Computed values

Q: What does DFT (r2SCAN) give for the Y-Zn compound YZn2 in #74?
A: The smallest principal value of the phonon-limited resistivity tensor at 300 K is 24.55 μΩ cm, the resistivity anisotropy ρ_max/ρ_min is 1.53, the phonon-limited resistivity at 77 K from the Ziman formula (r2SCAN) is 5.86 μΩ cm, the phonon-limited (1/ρ)(dρ/dT) at T = 300 K from r2SCAN is 0.351 % per K, the electron transport lifetime τ_tr at 300 K (Drude model, r2SCAN) is 9.0 fs and the ħω_p (r²SCAN) is 4.13 eV.